With BEEF-vdW, we obtain for Cd₃Hg₂S₅ (Imm2) a formation energy per atom of -0.4 eV per atom.

Calculations on Heusler VCo₂Si with RPA@PBEsol (remark: doubtful: it includes the strain energy of another functional's geometry) yield a formation energy per atom of -0.4 eV per atom.

With GGA-PBEsol, we obtain for TiAgGa (P6₃/mmc) a formation energy per atom of -0.2 eV per atom.

Calculations on Ga₇AlTe₈ (P3m1) with rSCAN (remark: doubtful: it includes the strain energy of another functional's geometry) yield a formation energy per atom of -0.4 eV per atom.